bare TiN(100), surface Ti atom (bonded to H and 5 N; 0.1 Å above the adsorbate-free surface's top heavy atom) beside the adsorbed product of the step SiH4 → SiH3* + H*, coverage 0.86 per nm² by RPBE ΔSCF on r2SCAN+rVV10 geometries (remark: its lab check passed, but had no case like this; the program warned about the relaxation's electronic state; the product may have lower forms) => Ti 2p3/2 CLS relative to the substrate component 0.18 eV
clean C54 TiSi<sub>2</sub>(001) surface, surface Ti atom (bonded to 8 Si, and to O of the adsorbate; level with the adsorbate-free surface's top heavy atom; one of 2 alike) beside intact adsorbed SO2, adsorbed at a surface density of 0.64 × 10¹⁴ per cm² by r2SCAN ΔSCF on r2SCAN+rVV10 geometries (remark: its lab check passed, but had no case like this; the thin slab distorts; the surface is metastable, as it has a lower form; at best metastable, as a reacted form is lower) => Ti 2p3/2 CLS relative to the substrate component 0.55 eV, initial-state contribution to the Ti 2p3/2 core-level shift relative to the substrate peak 0.90 eV, screening component of the substrate-referenced titanium 2p3/2 binding-energy shift -0.35 eV